First-principles data

a shorted capacitor of wurtzite Al0.67Sc0.33N (0001) between Pt(111) electrodes, 8 cation planes thick, ordered alloy with zigzag chains of the rarer cation, fcc Pt strained to fit the film, abrupt single-domain model, polarized from bottom to top, with one added N atom in the top electrode, one per 55 Å², neutral cell; PBEsol on r2SCAN+rVV10 geometries (remark: not checked against measurements); energy to add one N relative to N2 at 0 K, uncorrected 0.65 eV